Calculated properties

trigonal TaMoN2(11-20) [P3m1, no. 156], film thickness 6.1 Å by PBE (remark: doubtful: it includes the strain energy of another functional's geometry) => surface energy 1.21 J/m2
yttrium antimonide, (001)-cut slab, around 9 angstroms thick, outermost yttrium swapped out for lanthanum by PBE => computed band gap 0.00 eV
cubic ordered Ta3Sn0.5Ge0.5 [Pm-3, no. 200], As dopant on a Ge site (As_Ge), 1-in-4 replacement by r2SCAN (remark: doubtful) => density of states within about 0.4 eV of the Fermi level 0.776 states/eV per atom
tetragonal cadmium chloride [P-4m2, no. 115], nanosheet, 2 monolayers by r2SCAN+D3(BJ) (remark: doubtful: the cell may not be fully relaxed) => cleavage energy 0.20 J/m2
trigonal zirconium ditelluride [P-3m1, no. 164], nanosheet, 3 monolayers by PBE+D3(BJ) => cleavage energy 0.61 J/m2
BiSbSeTe2 [R3m] by PET-MAD-S 1.6+D3(BJ) (machine-learned potential) => energy of formation -0.29 eV/atom
orthorhombic Nb2CrMnP2(100) [Pmn21, no. 31], film thickness 7.0 Å by AM05 (remark: doubtful: it includes the strain energy of another functional's geometry) => surface energy 2.89 J/m2
orthorhombic Mg2ZnO3(001) [Immm, no. 71], film thickness 9.1 Å by PBE => mean distance to the nearest neighbour 2.047 Å, distance between the film's outermost nuclei 7.556 Å, shortest distance between two atoms 2.005 Å
SiGe2N4 [P21/m], (010) surface, 4.5 Å film by optB88-vdW => ionization energy 6.16 eV
10H-PbI2 [P3m1] by HSE06@PBE => computed band gap 2.88 eV; vs lab value: PbI2 (P-3m1): band gap = 2.3 eV
monoclinic MgInGaSnN4 [Pm, no. 6] by rSCAN (remark: doubtful: it includes the strain energy of another functional's geometry) => energy of mixing from MgGa2SnN4 and MgIn2SnN4 in the Pm structure -0.990 meV/atom
orthorhombic ordered NbAs0.5P0.5(100) [Imm2, no. 44], film thickness 8.5 Å by PBE => work function 4.59 eV
orthorhombic Li2Sr2CTe [Pmn21, no. 31] by MACE-MPA-0 (machine-learned potential) (remark: doubtful: it relaxed to a cell whose proportions differ from the given one's by over 8%) => lowest optical phonon at the zone centre (negative if imaginary) 43.88 cm⁻¹
tetragonal Sr2ZrTiO6 [P4/m, no. 83] by PBEsol (remark: doubtful: the cell and its end members may not have kept one structure) => energy of mixing from SrTiO3 and SrZrO3 in the P4/mbm structure 23.39 meV/atom
cubic AuAlGa(110) [F-43m, no. 216], film thickness 10.6 Å by PBEsol => surface energy 1.13 J/m2
BiSbTe3 [R3m], sheet, 1 layer by PBEsol+D3(BJ) => computed smallest direct gap 1.018 eV
trigonal Mg3ZnCd2S3Se3 [P31m, no. 157] by PBEsol => static permittivity 8.5
rhombohedral MnGeCl6 [R3, no. 146], nanosheet, 1 layer thick by rev-vdW-DF2 => energy of formation -0.96 eV/atom
trigonal SnCSi [P3m1, no. 156], Sb dopant on a Sn site (Sb_Sn) (4-fold site), 1-in-8 replacement by PET-MAD-S 1.6 (machine-learned potential) => substitution energy 0.92 eV
rock-salt MgS [Fm-3m], (001) surface, 10.4 Å film by PBEsol => ionization energy 5.58 eV
rhombohedral ordered Sc0.6In0.4N [R-3m, no. 166], neutral missing Sc atom (v_Sc) (site 1 of 2), supercell size: 30 atoms by PBEsol => mean outward shift of the defect site's first shell of neighbours 0.140 Å, largest shift of a host atom 0.141 Å
CaF2, (010) film, about 7 Å thick, with Br for the outermost F by PBEsol => electron affinity 2.35 eV
monoclinic ordered GeAs0.5P0.5 [Cm, no. 8], nanosheet, 2 monolayers by LDA (remark: doubtful) => electron affinity 4.21 eV
hexagonal diamond tin(0001), H-passivated thin film, t = 15.4 Å by LDA (remark: doubtful: it includes the strain energy of another functional's geometry) => surface energy relative to the bulk and H2 molecules 0.330 J/m²
trigonal TaVC(11-20) [P3m1, no. 156], film thickness 7.6 Å by PW91 => density of states within about 0.2 eV of the Fermi level 0.793 states/eV per atom
hexagonal Zr2AlN [P63/mmc, no. 194], O dopant on a N site (O_N), 1-in-8 replacement by SevenNet-l3i5 (machine-learned potential) => substitution energy -1.30 eV
monoclinic indium(III) oxide(110) [C2/m, no. 12], film thickness 9.5 Å by PBEsol => ionization energy 6.03 eV; vs lab value: In2O3 (Ia-3): ionisation energy = 8.15 eV
L12 PdNi3 by PBEsol => density of states within about 0.4 eV of the Fermi level 1.510 states/eV per atom, spin polarisation near the Fermi level -62.46 %, largest spin moment on one atom 0.741 μB
orthorhombic Na4Au2SbAs [Amm2, no. 38] by optB88-vdW => volume 24.3 Å³/atom
monoclinic Hf2Nb4B3C2 [C2, no. 5] by PBEsol => energy of formation -0.68 eV/atom
tetragonal TaSiC2 [P-4m2, no. 115], P dopant on a C site (P_C), 1-in-16 replacement by PBEsol (remark: doubtful: it includes the strain energy of another functional's geometry) => substitution energy -0.26 eV
orthorhombic potassium strontium vanadate [Pnma, no. 62], Y dopant on a Sr site (Y_Sr), 1-in-4 replacement by AM05 => net spin moment of the cell 1 μB, largest spin moment on one atom 0.462 μB